A-type lanthanum(III) oxide, Sr–vacancy defect pair (Sr_{La}–V_{O}), charge -1, on the O site with 6 La at 2.73 Å, atom: Sr with 6 O at 2.42 to 2.88 Å, part of the defect by r²SCAN ΔSCF (remark: such values missed their lab check, which had only other elements) → core-level Sr 3d binding-energy shift (relative to Sr on La's site at charge -1) -0.38 eV, initial-state part of the Sr 3d shift (relative to Sr on La's site at charge -1) -0.09 eV, final-state (screening) part of the Sr 3d shift (relative to Sr on La's site at charge -1) -0.29 eV
monoclinic hafnium dioxide (#14), Sr–Ti defect pair (Sr_{Hf}–Ti_{Hf}), charge -2, atom: Sr with 7 O at 2.28 to 2.50 Å, part of the defect by PBEsol ΔSCF on r²SCAN geometries (remark: such values missed their lab check, which had only other elements) → core-level Sr 3d binding-energy shift (relative to Sr on Hf's site at charge -2) 0.32 eV
rhombohedral lanthanum aluminum oxide (#167), Sr–H defect pair (Sr_{La}–H_{i}), charge 0, atom: Sr with 1 H at 2.27 Å, 12 O at 2.53 to 2.97 Å and 1 Al at 3.13 Å, part of the defect by HSE06 ΔSCF on r²SCAN geometries (remark: such values missed their lab check, which had only other elements) → core-level Sr 3d binding-energy shift (relative to Sr on La's site at charge -1) 0.13 eV